DFT results

Formula, Case, Method, Remark, Isotropic component of the ¹⁷⁷Hf hyperfine tensor [MHz], ¹⁷⁷Hf anisotropic hyperfine parameter b (A∥ = a + 2b) [MHz]
monoclinic hafnium(IV) oxide, "Sc_{Hf}–S_{O} pair, charge 0, spin 1/2, on the O site with 3 Hf at a mean 2.08 Å, about C1 symmetry, nucleus: Hf with 6 O at 2.04 to 2.21 Å and 1 S at 2.85 Å, 2.85 Å from the atom with the most spin", HSE, this charge is never the stable one; the isotropic part lacks core polarization, 7.58, 2.88